First-principles data

Crystal & System & Theory & Remark & Result \\
\hline
HF + Ge(SiH$_3$)$_3$(SiH$_2$OH) → SiH$_2$F(OH) + GeH(SiH$_3$)$_3$ (in water) & undissociated molecules at 1 mol/L in pure water, no explicit solvent & LC-ωPBE-D3(BJ)/SMD//B3LYP-D4 & checked against only a few measurements; the continuum hydrates HF too weakly & ΔG$_{rxn}$ at 25 °C -110.8 kJ/mol \\
conversion of HCl + Hf(OH)$_3$(OHf(OH)$_3$) to HfCl(OH)$_3$ + Hf(OH)$_4$ in water & undissociated molecules at 1 mol/L in pure water, no explicit solvent & ωB97M-V/SMD//B3LYP-D4 & checked against only a few measurements & ΔG$_{rxn}$ at 25 °C -36.9 kJ/mol; electronic reaction energy -23.2 kJ/mol \\
the aqueous reaction HCl + W(O)2(OH)(OW(O)2(OH)) → W(O)2Cl(OH) + W(O)2(OH)2 & undissociated molecules at 1 mol/L in pure water, no explicit solvent & LC-ωPBE-D3(BJ)/SMD//B3LYP-D4 & checked against only a few measurements & ΔG$_{rxn}$ at 25 °C 3.3 kJ/mol \\
aqueous conversion of H$_3$PO$_4$ and Ti(OH)$_3$(NH$_2$) into NH$_3$ and Ti(OH)$_3$(OP(O)(OH)$_2$) & undissociated molecules at 1 mol/L in pure water, no explicit solvent & r²SCAN-D4/SMD//B3LYP-D4 & checked against only a few measurements & ΔG$_{rxn}$ at 25 °C -29.9 kJ/mol \\
reaction H$_2$SO$_4$ + In(OH)$_2$(AsH$_2$)(H$_2$O) → S(O)$_2$(OH)(OIn(OH)$_2$(H$_2$O)) + AsH$_3$ in aqueous solution & undissociated molecules at 1 mol/L in pure water, no explicit solvent & LC-ωPBE-D3(BJ)/SMD//B3LYP-D4 & checked against only a few measurements & ΔG$_{rxn}$ at 25 °C -53.2 kJ/mol \\
CH$_3$C(O)OOH + SiH(GeH$_3$)$_3$ → CH$_3$COOH + Si(OH)(GeH$_3$)$_3$ (in water) & undissociated molecules at 1 mol/L in pure water, no explicit solvent & ωB97M-V/SMD//B3LYP-D4 & checked against only a few measurements & ΔG$_{rxn}$ at 25 °C -400.2 kJ/mol; electronic reaction energy -406.8 kJ/mol \\
conversion of Si(CH$_3$)$_3$(OSi(OH)$_3$) and HCl into SiCl(CH$_3$)$_3$ and Si(OH)$_4$ in water & undissociated molecules at 1 mol/L in pure water, no explicit solvent & DLPNO-CCSD(T)/CBS//B3LYP-D4 plus ωB97M-V/SMD solvation & checked against only a few measurements & ΔG$_{rxn}$ at 25 °C -8.4 kJ/mol \\
aqueous reaction H2O + H16O2Si10 (SMILES O[Si]1(O)[SiH]2[SiH2][SiH]3[SiH2][SiH]([SiH2]2)[SiH2][SiH]1[SiH2]3) → H18O3Si10 (SMILES O[Si](O)(O)[SiH]1[SiH2][SiH]2[SiH2][SiH2][SiH2][SiH]([SiH2]2)[SiH2]1) & undissociated molecules at 1 mol/L in pure water, no explicit solvent & LC-ωPBE-D3(BJ)/SMD//B3LYP-D4 & checked against only a few measurements & ΔG$_{rxn}$ at 25 °C -63.9 kJ/mol \\
HF + Ge(OH)(SiH$_3$)$_3$ → GeF(OH)(SiH$_3$)$_2$ + SiH$_4$ (in water) & undissociated molecules at 1 mol/L in pure water, no explicit solvent & ωB97M-V/SMD//B3LYP-D4 & checked against only a few measurements; the continuum hydrates HF too weakly & ΔG$_{rxn}$ at 25 °C -57.8 kJ/mol; electronic reaction energy -49.3 kJ/mol \\
aqueous reaction H2O + Si(OH)3(OSi(OH)(OSi(OH)3)2) → Si(OH)4 + Si(OH)3(OSi(OH)2(OSi(OH)3)) & undissociated molecules at 1 mol/L in pure water, no explicit solvent & LC-ωPBE-D3(BJ)/SMD//B3LYP-D4 & checked against only a few measurements & ΔG$_{rxn}$ at 25 °C 19.0 kJ/mol \\
the aqueous reaction SiF2(SiH3)2 + HOCl → HCl + SiF2(SiH3)(OSiH3) & undissociated molecules at 1 mol/L in pure water, no explicit solvent & ωB97M-V/SMD//B3LYP-D4 & checked against only a few measurements & ΔG$_{rxn}$ at 25 °C -464.9 kJ/mol; electronic reaction energy -470.5 kJ/mol \\
the aqueous reaction H2O2 + GeHF2(GeH3) → H2O + GeF2(OH)(GeH3) & undissociated molecules at 1 mol/L in pure water, no explicit solvent & LC-ωPBE-D3(BJ)/SMD//B3LYP-D4 & checked against only a few measurements & ΔG$_{rxn}$ at 25 °C -386.0 kJ/mol \\
conversion of H$_2$O$_2$ + Ti(OH)$_3$(OTiF(OH)$_2$) to TiF(OH)$_2$(OOH) + Ti(OH)$_4$ in water & undissociated molecules at 1 mol/L in pure water, no explicit solvent & ωB97M-V/SMD//B3LYP-D4 & checked against only a few measurements & ΔG$_{rxn}$ at 25 °C 6.6 kJ/mol; electronic reaction energy 22.5 kJ/mol \\
H$_2$O + SiH$_2$(OH)(SiH$_3$) → SiH$_2$(OH)$_2$ + SiH$_4$ (in water) & undissociated molecules at 1 mol/L in pure water, no explicit solvent & LC-ωPBE-D3(BJ)/SMD//B3LYP-D4 & checked against only a few measurements & ΔG$_{rxn}$ at 25 °C -105.2 kJ/mol \\
the aqueous reaction Si(NH2)(OSiH3)2(NHSiH3) + H3PO4 → SiH3(NH2) + Si(NH2)(OSiH3)2(OP(O)(OH)2) & undissociated molecules at 1 mol/L in pure water, no explicit solvent & DLPNO-CCSD(T)/CBS//B3LYP-D4 plus ωB97M-V/SMD solvation & checked against only a few measurements & ΔG$_{rxn}$ at 25 °C -40.7 kJ/mol \\
aqueous reaction CH3C(O)OOH + H15FOSi10 (SMILES O[Si]1(F)[SiH]2[SiH2][SiH]3[SiH2][SiH]([SiH2]2)[SiH2][SiH]1[SiH2]3) → CH3COOH + H15FO2Si10 (SMILES O[Si]1(F)O[SiH]2[SiH2][SiH]3[SiH2][SiH]([SiH2]2)[SiH2][SiH]1[SiH2]3) & undissociated molecules at 1 mol/L in pure water, no explicit solvent & r²SCAN-D4/SMD//B3LYP-D4 & checked against only a few measurements & ΔG$_{rxn}$ at 25 °C -502.1 kJ/mol \\